First-principles data

With r²SCAN, we obtain for BaSrSb2H2 in P1 a BaSbH–SrSbH mixing energy (P1 endmembers as reference) of 0.812 meV/atom.
Calculations on triclinic Ba₃SrSb₄H₄ in No. 1 with PBEsol (remark: doubtful: the cell and its end members may not have kept one structure) yield a BaSbH–SrSbH mixing energy (P1 endmembers as reference) of 7.172 meV/atom.